{"compound": "Ti2VS4Te2", "space_group": "P3m1", "method": "optPBE-vdW", "magnetic moment per atom [μ_B/atom]": 0.11}
{"compound": "FeNiSi", "space_group": "P63/mmc", "method": "rev-vdW-DF2", "average DOS within approximately ±0.2 eV of the Fermi level [states/eV per atom]": 1.073, "spin polarization around the Fermi energy [%]": -51.13, "maximum spin magnetic moment on a single atom [μB]": 1.602}
{"compound": "Cd5OTe4", "space_group": "I-4m2", "system": "1.5 GPa", "method": "PBEsol", "computed energy gap [eV]": 0.44}
{"compound": "YOI", "space_group": "R-3m", "system": "+1.2% biaxial strain in the (0001) plane", "method": "v2-sregTM", "computed energy gap [eV]": 2.32}
{"compound": "Fr2TeCl6", "space_group": "Fm-3m", "system": "+1.6% biaxial strain in the (110) plane", "method": "HSE06", "photon energy at which the absorption coefficient reaches 10 μm⁻¹ [eV]": 3.813, "R at 589 nm [%]": 9.874, "n(589 nm)": 1.916, "optical extinction coefficient at a wavelength of 589 nm": 0.000, "n(193 nm)": 2.090, "optical extinction coefficient at a wavelength of 193 nm": 1.427}
{"compound": "PtPdLiGa", "space_group": "P4mm", "method": "LDA", "volume [Å³/atom]": 13.1}
{"compound": "Mn2Zn5Ga", "space_group": "Pbam", "method": "r2SCAN+rVV10", "magnetic moment per atom [μ_B/atom]": 0.76}
{"compound": "Mg4NiRhCo2Sb4", "space_group": "I222", "method": "PBEsol", "cell parameter a [Å]": 5.959, "unit-cell parameter b [Å]": 5.963, "cell parameter along the c axis [Å]": 12.31, "crystal density [g/cm³]": 6.556, "⟨d_NN⟩ [Å]": 2.621}